Computed values

According to BLYP, Ag<sub>4</sub>OF [#10] has a density of states within about 0.4 eV of the Fermi level of 0.270 states/eV per atom and an energy of mixing from Ag2F and Ag2O in the P-3m1 structure of -14.62 meV/atom.
According to GGA-PBEsol, Y substituting for La in LaBi2 [Cmce] (1 in 8) (remark: doubtful) has a density of states within about 0.4 eV of the Fermi level of 0.458 states/eV per atom.
According to GGA-PBEsol, Fe<sub>3</sub>Pt<sub>4</sub>Ni<sub>5</sub> [#10] has a density of states within about 0.4 eV of the Fermi level of 0.936 states/eV per atom, a spin polarisation near the Fermi level of -48.03 % and a largest spin moment on one atom of 3.043 μB.
According to PBE+D3(BJ), zirconium tribromide [#193] (remark: doubtful) has a density of states within about 0.4 eV of the Fermi level of 0.330 states/eV per atom.
At the revPBE level, Sn-site As in SnGe<sub>3</sub> [#42] (1 in 8) (remark: doubtful) shows a density of states within about 0.4 eV of the Fermi level of 0.149 states/eV per atom.
At the PBE+D3 level, S substituting for N in In2NAs [P3m1] (1 in 9) shows a density of states within about 0.4 eV of the Fermi level of 0.161 states/eV per atom.
At the r²SCAN level, a neutral H interstitial in PdAu [R-3m] (32-atom cell) shows a density of states within about 0.4 eV of the Fermi level of 0.532 states/eV per atom.
At the GGA-PBEsol level, Lu-site Hf in lutetium nitride [#139] (under -0.8% of biaxial strain in the (001) plane, 6.25% Hf) shows a density of states within about 0.4 eV of the Fermi level of 0.063 states/eV per atom.
At the GGA-PBEsol level, a neutral N interstitial in WMo7N8 [Pmm2] (32-atom cell) shows a density of states within about 0.4 eV of the Fermi level of 0.373 states/eV per atom.
At the PBE+rVV10L level, Se substituting for S in NbSnS2 [P63/mmc] (1 in 16) (remark: doubtful) shows a density of states within about 0.4 eV of the Fermi level of 0.323 states/eV per atom.
At the GGA-PBEsol level, O substituting for C in TiMoC [P3m1] (25% O) shows a density of states within about 0.4 eV of the Fermi level of 0.501 states/eV per atom.
According to GGA-PBEsol, Pt-site Ga in W<sub>6</sub>RhPt [#123] (1 in 4) has a density of states within about 0.4 eV of the Fermi level of 0.777 states/eV per atom.
At the GGA-PBEsol level, Fe<sub>2</sub>CoNi<sub>3</sub>O<sub>8</sub> [#166] (remark: doubtful) shows a density of states within about 0.4 eV of the Fermi level of 0.375 states/eV per atom, a spin polarisation near the Fermi level of -52.03 % and a largest spin moment on one atom of 3.376 μB.
According to optB88-vdW, NbWSe<sub>4</sub> [#187] has a density of states within about 0.4 eV of the Fermi level of 0.414 states/eV per atom.
According to WC, GaBAs<sub>2</sub> [#156] has a density of states within about 0.4 eV of the Fermi level of 0.079 states/eV per atom.
At the vdW-DF2 level, N-site O in Ti<sub>2</sub>CN [#12] (25% O) shows a density of states within about 0.4 eV of the Fermi level of 0.370 states/eV per atom.
According to r²SCAN, a neutral vacant Si site (site 1 of 5) in Sn<sub>3</sub>Si<sub>5</sub> [#1] (32-atom cell) has a density of states within about 0.4 eV of the Fermi level of 0.154 states/eV per atom.
At the GGA-PBE level, Ta<sub>2</sub>TiVB<sub>4</sub> [#10] shows a density of states within about 0.4 eV of the Fermi level of 0.262 states/eV per atom.
According to GGA-PBEsol, barium iron niobate [#123] (remark: not the ground state) has a density of states within about 0.4 eV of the Fermi level of 0.224 states/eV per atom, a spin polarisation near the Fermi level of -37.27 % and a largest spin moment on one atom of 3.123 μB.
According to r²SCAN, W<sub>2</sub>Si<sub>3</sub>C<sub>5</sub> [#156] has a density of states within about 0.4 eV of the Fermi level of 0.346 states/eV per atom.
At the GGA-PBEsol level, a neutral vacant Ni site (next to 6 Al, 2 Co, 4 Ni and 2 Ti) in TiCoNi<sub>2</sub>Al<sub>2</sub> [#38] (24-atom cell) shows a density of states within about 0.4 eV of the Fermi level of 0.640 states/eV per atom.
At the GGA-PBEsol level, a neutral vacant Pd site (site 1 of 2) in Pd<sub>2</sub>Zn [#62] (24-atom cell) shows a density of states within about 0.4 eV of the Fermi level of 0.350 states/eV per atom.
At the r²SCAN+rVV10 level, ZrTiSi2 [Pmn21] shows a density of states within about 0.4 eV of the Fermi level of 0.328 states/eV per atom.
At the r²SCAN+D3(BJ) level, O substituting for B in ThB2C [R-3m] (1 in 12) shows a density of states within about 0.4 eV of the Fermi level of 0.262 states/eV per atom.